Calculated properties

With RPBE on rescaled r2SCAN geometries, we obtain for the complex of two ruthenium atoms replacing two copper atoms in Cu (space group No. 225) (108-site supercell, 4.39 Å apart, on lattice sites 4.37 Å apart, sharing 2 host neighbours) (remark: the same calculation in r2SCAN missed its lab check on indium's pairs in Cu and Ag; the interaction reaches far, so further shells and periodic images may matter) an E$_{b}$ (positive if bound) of -0.074 eV.
Calculations on one Na atom on substrate-free monolayer 1H-MoSe$_{2}$ with an isolated O_Se point defect in the top Se sublayer with HSE06+rVV10 on r2SCAN+rVV10 geometries (remark: the same calculation in r2SCAN+rVV10 missed its lab check) yield an E$_{sheet}$ + E$_{free}$ atom − E$_{sheet}$+atom at the most stable site of 1.68 eV, a transition-state energy relative to the isolated atom, for passage through the sheet of 3.46 eV, an energy at the global minimum site vs. adatom on the pristine sheet of -0.52 eV and a saddle-point energy for permeation through the sheet, relative to an adatom on the pristine sheet of 4.62 eV.
With r2SCAN+rVV10 on rev-vdW-DF2 geometries, we obtain for one W atom on free-standing monolayer 1H-TaS2 with two S vacancies, one in each face and as close as they can be (remark: this method missed its lab check; noisy, as this method makes the sheet falsely magnetic) an E$_{sheet}$ + E$_{free}$ atom − E$_{sheet}$+atom at the most stable site of 6.53 eV, a transition-state energy relative to the isolated atom, for passage through the sheet of -3.95 eV, an energy at the global minimum site vs. adatom on the pristine sheet of -1.22 eV and a saddle-point energy for permeation through the sheet, relative to an adatom on the pristine sheet of 1.36 eV.
With r2SCAN+rVV10, we obtain for Cs adatom (single atom) on defect-free freestanding graphene (remark: this method missed its lab check) an E$_{sheet}$ + E$_{free}$ atom − E$_{sheet}$+atom at the most stable site of 1.75 eV, a transition-state energy relative to the isolated atom, for passage through the sheet of 17.55 eV, a formation energy at the most stable site, referenced to bulk Cs of -0.97 eV and a formation energy of the pass-through transition state, referenced to bulk Cs of 18.33 eV.